First-principles data

Within GW (G0W0@r²SCAN), a Br_O center in 2H-CuO2Y (space group P63/mmc) (1 out of 16) (remark: doubtful) is found to have a calculated widest DOS gap near the Fermi level EF of 1.180 eV. In the lab, undoped CuO2Y (phase not stated) shows an optical gap of 3.5 eV.